DFT results

Formula; Case; Functional; Remark; Forward barrier on the proposed reaction coordinate, measured from the reactants adsorbed apart from each other [eV]
HCl* + O* → OH* + Cl* on Mo3Si (110), Si-terminated surface; -; RPBE//rev-vdW-DF2; "no saddle was found on the path; the top lies below the separated reactants or products"; -0.05
H transfer from CH3CH2OH* to hfac* to form Hhfac* and CH3CH2O* on the Ru(0001) surface; Hhfac: hexafluoroacetylacetone (enol), hfac: hexafluoroacetylacetonate; optB88-vdW//rev-vdW-DF2; "the same calculation in rev-vdW-DF2 missed its lab check; a lower minimum lies just before the saddle; no saddle was found on the path"; 0.08
reaction between adsorbed H2O and one iodine adatom yielding surface-bound HI and OH on the Si-terminated (011) face of IrSi (axes chosen so that b < a < c); -; optB88-vdW//rev-vdW-DF2; "the same calculation in rev-vdW-DF2 missed its lab check; a lower minimum lies just before the saddle; probably too high; no saddle, and the path may rise further"; 0.43
O* + HBr* → Br* + OH* on W(110); -; r²SCAN+rVV10//rev-vdW-DF2; "the same calculation in rev-vdW-DF2 missed its lab check; no saddle, as the path falls straight to the products; the top lies below the separated reactants or products"; -0.11